Sc/Mo co-substituted Pca2₁ ZrO₂ (Sc on 12.5% of cation sites, Mo on 6.25% of cation sites), fully relaxed (zero stress), one Zr₂₆Sc₄Mo₂O₆₄ SQS realization, single ferroelectric domain, Voigt axes 1 ∥ long lattice vector and 3 ∥ P counted from fluorite
functional: r2SCAN meta-GGA
remark: not checked against measurements
C11: 265 GPa
C22: 340 GPa
C33: 351 GPa
C23: 103 GPa
C13: 63 GPa
C12: 90 GPa

HfO₂ (polar orthorhombic Pca2₁) doped with Lu on 6.25% of the cation sublattice and charge-balanced by vacancies on 1.56% of O sites, (111) film, +2% biaxial strain, Hf₃₀Lu₂O₆₃ SQS cell, single domain, axis 1 = long axis, axis 3 ∥ P (fluorite reference)
functional: DFT-LDA
remark: not checked against measurements
C11: 352 GPa
C22: 388 GPa
C33: 387 GPa
C23: 124 GPa
C13: 106 GPa
C12: 135 GPa

wurtzite-type AlN with iron substituted on 25% of the cation sites, σ = 0, monodomain, single SQS configuration, Al₃₆Fe₁₂N₄₈
functional: r²SCAN+rVV10
remark: not checked against measurements; the gap is narrow, which makes responses unsure; an electronic state is unsure
C11: 361 GPa
C12: 145 GPa
C13: 123 GPa
C33: 340 GPa
C44: 102 GPa

cation–anion codoped Pca2₁ ZrO₂ (Al on 3.12% of cation sites, Cl on 1.56% of anion sites), fully relaxed (zero stress), one Zr₃₁AlO₆₃Cl SQS realization, single ferroelectric domain, Voigt axes 1 ∥ long lattice vector and 3 ∥ P counted from fluorite
functional: HSE06 hybrid DFT
remark: not checked against measurements
C11: 302 GPa
C22: 390 GPa
C33: 386 GPa
C23: 126 GPa
C13: 80 GPa
C12: 116 GPa

polar orthorhombic (Pca21) HfO2 with Na on 6.25% of the cation sites and compensating vacancies on 4.69% of the O sites, stress-free, one quasi-random Hf30Na2O61 cell, single domain, axis 1 the long one and 3 along the polarization as counted from fluorite
functional: DFT (PBEsol)
remark: not checked against measurements
C11: 287 GPa
C22: 370 GPa
C33: 382 GPa
C23: 131 GPa
C13: 102 GPa
C12: 133 GPa

wurtzite Zn₀.₆₇Mg₀.₃₃O:In with 4.17% cation-site substitution and 2.08% of cation sites vacant for charge compensation, σ = 0, monodomain, single SQS configuration, Zn₂₉Mg₁₆In₂O₄₈
functional: r2SCAN meta-GGA
remark: not checked against measurements
C11: 196 GPa
C12: 115 GPa
C13: 98 GPa
C33: 156 GPa
C44: 44 GPa

polar orthorhombic (Pca21) HfO2 with La on 6.25% of the cation sites and compensating vacancies on 1.56% of the O sites, (001) film at 0% biaxial strain, one quasi-random Hf30La2O63 cell, single domain, axis 1 the long one and 3 along the polarization as counted from fluorite
functional: r2SCAN meta-GGA
remark: not checked against measurements
C11: 343 GPa
C22: 374 GPa
C33: 379 GPa
C23: 126 GPa
C13: 104 GPa
C12: 132 GPa

sodium- and boron-codoped wurtzite ZnO, with 16.7% and 16.7% of cation sites occupied, respectively, σ = 0, monodomain, single SQS configuration, Zn₃₂Na₈B₈O₄₈
functional: DFT (PBEsol)
remark: not checked against measurements
C11: 135 GPa
C12: 73 GPa
C13: 61 GPa
C33: 133 GPa
C44: 30 GPa

polar orthorhombic (Pca21) ZrO2 with Y on 6.25% of the cation sites and H on 3.12% of the anion sites, stress-free, one quasi-random Zr30Y2O62H2 cell, single domain, axis 1 the long one and 3 along the polarization as counted from fluorite
functional: DFT (PBEsol)
remark: not checked against measurements
C11: 350 GPa
C22: 365 GPa
C33: 356 GPa
C23: 124 GPa
C13: 110 GPa
C12: 142 GPa

cation–anion codoped Pca2₁ ZrO₂ (Sc on 6.25% of cation sites, Cl on 3.12% of anion sites), fully relaxed (zero stress), one Zr₃₀Sc₂O₆₂Cl₂ SQS realization, single ferroelectric domain, Voigt axes 1 ∥ long lattice vector and 3 ∥ P counted from fluorite
functional: DFT (PBEsol)
remark: not checked against measurements
C11: 348 GPa
C22: 350 GPa
C33: 334 GPa
C23: 114 GPa
C13: 98 GPa
C12: 137 GPa

ZrO₂ (polar orthorhombic Pca2₁) doped with Nd on 6.25% of the cation sublattice and charge-balanced by vacancies on 1.56% of O sites, (111) film, +2% biaxial strain, Zr₃₀Nd₂O₆₃ SQS cell, single domain, axis 1 = long axis, axis 3 ∥ P (fluorite reference)
functional: DFT (PBEsol)
remark: not checked against measurements
C11: 268 GPa
C22: 333 GPa
C33: 334 GPa
C23: 104 GPa
C13: 77 GPa
C12: 96 GPa

Ga/V co-substituted Pca2₁ HfO₂ (Ga on 9.38% of cation sites, V on 9.38% of cation sites), fully relaxed (zero stress), one Hf₂₆Ga₃V₃O₆₄ SQS realization, single ferroelectric domain, Voigt axes 1 ∥ long lattice vector and 3 ∥ P counted from fluorite
functional: r2SCAN meta-GGA
remark: not checked against measurements
C11: 79 GPa
C22: 342 GPa
C33: 344 GPa
C23: 119 GPa
C13: 17 GPa
C12: 58 GPa

wurtzite-type GaN with chromium substituted on 8.33% of the cation sites, σ = 0, monodomain, single SQS configuration, Ga₄₄Cr₄N₄₈
functional: r2SCAN meta-GGA
remark: not checked against measurements; the gap is narrow, which makes responses unsure
C11: 325 GPa
C12: 156 GPa
C13: 103 GPa
C33: 374 GPa
C44: 81 GPa

lithium- and tantalum-codoped wurtzite GaN, with 4.17% and 4.17% of cation sites occupied, respectively, σ = 0, monodomain, single SQS configuration, Ga₄₄Li₂Ta₂N₄₈
functional: r²SCAN+rVV10
remark: not checked against measurements
C11: 336 GPa
C12: 131 GPa
C13: 98 GPa
C33: 359 GPa
C44: 89 GPa

La/Mo co-substituted Pca2₁ Hf₀.₅Zr₀.₅O₂ (La on 12.5% of cation sites, Mo on 6.25% of cation sites), fully relaxed (zero stress), one Hf₁₃Zr₁₃La₄Mo₂O₆₄ SQS realization, single ferroelectric domain, Voigt axes 1 ∥ long lattice vector and 3 ∥ P counted from fluorite
functional: r²SCAN+rVV10
remark: not checked against measurements
C11: 264 GPa
C22: 333 GPa
C33: 332 GPa
C23: 126 GPa
C13: 91 GPa
C12: 114 GPa

polar orthorhombic (Pca21) Hf₀.₇₅Zr₀.₂₅O₂ with Si on 3.12% of the cation sites, fully relaxed (zero stress), one Hf₂₃Zr₈SiO₆₄ SQS realization, single ferroelectric domain, Voigt axes 1 ∥ long lattice vector and 3 ∥ P counted from fluorite
functional: DFT-LDA
remark: not checked against measurements
C11: 378 GPa
C22: 399 GPa
C33: 394 GPa
C23: 140 GPa
C13: 124 GPa
C12: 150 GPa

Gd,Si-codoped polar orthorhombic (Pca2_1) Hf₀.₅Zr₀.₅O₂ with Gd on 6.25% and Si on 3.12% of the cation sites and compensating vacancies on 1.56% of the O sites, fully relaxed (zero stress), one Zr₁₅Hf₁₄Gd₂SiO₆₃ SQS realization, single ferroelectric domain, Voigt axes 1 ∥ long lattice vector and 3 ∥ P counted from fluorite
functional: DFT (PBEsol)
remark: not checked against measurements
C11: 324 GPa
C22: 358 GPa
C33: 361 GPa
C23: 123 GPa
C13: 113 GPa
C12: 131 GPa

polar orthorhombic (Pca21) HfO2 with Si on 6.25% of the cation sites and Ti on 6.25% of the cation sites, stress-free, one quasi-random Hf28Si2Ti2O64 cell, single domain, axis 1 the long one and 3 along the polarization as counted from fluorite
functional: r²SCAN+rVV10
remark: not checked against measurements; the polar phase is strongly distorted
C11: 251 GPa
C22: 401 GPa
C33: 367 GPa
C23: 147 GPa
C13: 59 GPa
C12: 131 GPa

wurtzite ZnO:Sc with 12.5% cation-site substitution and 6.25% of cation sites vacant for charge compensation, σ = 0, monodomain, single SQS configuration, Zn₃₉Sc₆O₄₈
functional: DFT (PBEsol)
remark: not checked against measurements
C11: 169 GPa
C12: 105 GPa
C13: 88 GPa
C33: 146 GPa
C44: 34 GPa

polar orthorhombic (Pca21) Hf0.75Zr0.25O2 with Ga on 12.5% of the cation sites and compensating vacancies on 3.12% of the O sites, stress-free, one quasi-random Hf21Zr7Ga4O62 cell, single domain, axis 1 the long one and 3 along the polarization as counted from fluorite
functional: r2SCAN meta-GGA
remark: not checked against measurements; the polar phase is strongly distorted
C11: 297 GPa
C22: 366 GPa
C33: 368 GPa
C23: 125 GPa
C13: 84 GPa
C12: 114 GPa

polar orthorhombic (Pca21) HfO2 with Y on 12.5% of the cation sites and Mo on 6.25% of the cation sites, stress-free, one quasi-random Hf26Y4Mo2O64 cell, single domain, axis 1 the long one and 3 along the polarization as counted from fluorite
functional: r2SCAN meta-GGA
remark: not checked against measurements
C11: 291 GPa
C22: 363 GPa
C33: 367 GPa
C23: 118 GPa
C13: 84 GPa
C12: 111 GPa

Mg/W co-substituted Pca2₁ HfO₂ (Mg on 3.12% of cation sites, W on 3.12% of cation sites), fully relaxed (zero stress), one Hf₃₀MgWO₆₄ SQS realization, single ferroelectric domain, Voigt axes 1 ∥ long lattice vector and 3 ∥ P counted from fluorite
functional: DFT-LDA
remark: not checked against measurements
C11: 411 GPa
C22: 407 GPa
C33: 393 GPa
C23: 135 GPa
C13: 127 GPa
C12: 163 GPa

Mg-substituted polar orthorhombic ZrO₂ with Mg on 3.12% of cation sites, having compensating vacancies on 1.56% and uncompensated vacancies on 3.12% of its O sites, fully relaxed (zero stress), one Zr₃₁MgO₆₁ SQS realization, single ferroelectric domain, Voigt axes 1 ∥ long lattice vector and 3 ∥ P counted from fluorite
functional: r²SCAN+rVV10
remark: not checked against measurements
C11: 338 GPa
C22: 368 GPa
C33: 360 GPa
C23: 122 GPa
C13: 106 GPa
C12: 134 GPa

Hf₀.₂₅Zr₀.₇₅O₂ (polar orthorhombic Pca2₁) doped with Ga on 12.5% of the cation sublattice and charge-balanced by vacancies on 3.12% of O sites, fully relaxed (zero stress), one Zr₂₁Hf₇Ga₄O₆₂ SQS realization, single ferroelectric domain, Voigt axes 1 ∥ long lattice vector and 3 ∥ P counted from fluorite
functional: DFT (PBEsol)
remark: not checked against measurements; the polar phase is strongly distorted
C11: 294 GPa
C22: 344 GPa
C33: 350 GPa
C23: 120 GPa
C13: 93 GPa
C12: 121 GPa

carbon-doped polar orthorhombic HfO₂ (space group Pca2_1), C on 3.12% of anion sites, compensating V_O on 3.12% of O sites, at zero stress, Hf₃₂C₂O₆₀ supercell without domain walls, tensor axes: 1 long axis, 3 along P (P = 0 in fluorite)
functional: r²SCAN+rVV10
remark: not checked against measurements
C11: 404 GPa
C22: 400 GPa
C33: 398 GPa
C23: 134 GPa
C13: 123 GPa
C12: 160 GPa

polar orthorhombic (Pca21) HfO2 with Y on 6.25% of the cation sites and P on 6.25% of the cation sites, stress-free, one quasi-random Hf28Y2P2O64 cell, single domain, axis 1 the long one and 3 along the polarization as counted from fluorite
functional: DFT (PBEsol)
remark: not checked against measurements
C11: 284 GPa
C22: 311 GPa
C33: 327 GPa
C23: 109 GPa
C13: 104 GPa
C12: 116 GPa

polar orthorhombic (Pca21) ZrO2 with Al on 6.25% of the cation sites and compensating vacancies on 1.56% of the O sites, with the dopants filling adjacent cation planes in turn, normal to the polar phase's c axis, stress-free, Zr30Al2O63 cell, single domain, axis 1 the long one and 3 along the polarization as counted from fluorite
functional: DFT (PBEsol)
remark: not checked against measurements
C11: 322 GPa
C22: 366 GPa
C33: 367 GPa
C23: 125 GPa
C13: 101 GPa
C12: 128 GPa

polar orthorhombic (Pca21) HfO2 with Mg on 3.12% of the cation sites and Ta on 6.25% of the cation sites, stress-free, one quasi-random Hf29Ta2MgO64 cell, single domain, axis 1 the long one and 3 along the polarization as counted from fluorite
functional: DFT (PBEsol)
remark: not checked against measurements
C11: 379 GPa
C22: 392 GPa
C33: 383 GPa
C23: 127 GPa
C13: 112 GPa
C12: 147 GPa